DFT results

RPBE//rev-vdW-DF2 predicts that the elementary step Ir(CH2CHCH2)(CO)* → Ir(CH2CHCH2)* + CO* on IrAl(110) with mixed Al/Ir termination (remark: this method puts whole depositions too far uphill) has a reaction energy (each species adsorbed separately) of -0.13 eV.

optB88-vdW//r2SCAN+rVV10 predicts that the reaction MoCl5 → MoCl4* + Cl* at a full inhibitor layer of pyridine (bound by pyridine → C5H4N* + ½ H2; 4.6 per nm²) on bare Mo(110) (1.54 nm² cell) (remark: not checked against measurements; other bonds change too) has a reaction energy (from the separated reactants to the adsorbed products) of -1.66 eV.

r2SCAN+rVV10//rev-vdW-DF2 predicts that the reaction CCHCHCHCO* → CHCHCHC* + CO* on Ni(111) (remark: not checked against measurements) has a reaction energy (each species adsorbed separately) of -0.56 eV.

rev-vdW-DF2 predicts that the reaction CH3CH(CH)CH3* → CH3CH(C)CH3* + H* on Al-terminated γ-TiAl(110) (remark: not checked against measurements) has a reaction energy (each species adsorbed separately) of -0.43 eV.

optB88-vdW//rev-vdW-DF2 gives the step in which adsorbed Al(CH3)2Cl and adsorbed ScCl3 react to give adsorbed Al(CH3)2Cl2 and adsorbed ScCl2 on Al/Sc-terminated Al3Sc(111) (remark: this method puts whole depositions too far uphill) a reaction energy (each species adsorbed separately) of 1.00 eV.

RPBE//rev-vdW-DF2 gives the reaction MoNI3* + H* → MoNI2* + HI* on Mo/N-terminated β-Mo2N(001) (remark: this method puts whole depositions too far uphill; the program warned about an electronic state) a reaction energy (each species adsorbed separately) of 1.74 eV.

r2SCAN+rVV10//rev-vdW-DF2 predicts that H2* → 2 H* on EtCp-precovered Ru(10-15) (2.4 EtCp/nm²) (in-plane cell area 1.69 nm²) (remark: not checked against measurements; it may split as it lands) has a reaction energy (each species adsorbed separately) of -0.86 eV.

r2SCAN+rVV10//rev-vdW-DF2 gives the reaction NH3* + F* → NH2* + HF* on Rh(111) precovered with 6.0 N per nm² (1.01 nm² cell) (remark: not checked against measurements; the layer rearranges into a lower form than its reference; the layer has a lower arrangement that the search missed; the slab's lower magnetic state isn't used) a reaction energy (each species adsorbed separately) of 0.57 eV.

RPBE//rev-vdW-DF2 predicts that the splitting of surface-bound SiCl into adsorbed chlorine and silicon atoms on Si-terminated tetragonal MoSi2(112) (remark: not checked against measurements; the surface itself rearranges) has a reaction energy (each species adsorbed separately) of -0.62 eV.

r2SCAN+rVV10//rev-vdW-DF2 gives SiHI3* → SiI3* + H* on Co/Si-terminated CoSi(100) (remark: not checked against measurements; an adsorbate has partly split; the slab's lower magnetic state isn't used) a reaction energy (each species adsorbed separately) of 0.00 eV.

ωB97M-V//r2SCAN+rVV10 predicts that the reaction Ru(cymene)(chd) → Ru(cymene)* + chd (Ru(cymene)(chd) = (1,3-cyclohexadiene)(p-cymene)ruthenium) on amorphous Al2O3 with 7.2 OH/nm² (A = 1.11 nm² per cell) (remark: not checked against measurements; one patch of a glass that a learned potential made; the adsorbed product is no minimum; the slab has a lower form) has a reaction energy (from the separated reactants to the adsorbed products) of 1.44 eV.

rev-vdW-DF2//r2SCAN+rVV10 gives the etch step (*Si)SiH3 + H(g) → *Si• + SiH4(g) (H• breaking the last Si-Si back bond; once the site has reacted with 2 H2) on Si(110) with a monolayer of H (one on each outermost Si atom) (simulation cell of 1.25 nm²) (remark: not checked against measurements; may include the relief of strain in an etched pit) a reaction energy (from the separated reactants to the separated products) of -2.05 eV, a reaction energy (from the separated reactants to the adsorbed products, before desorption) of -2.30 eV and a desorption energy of the gaseous product of 0.25 eV.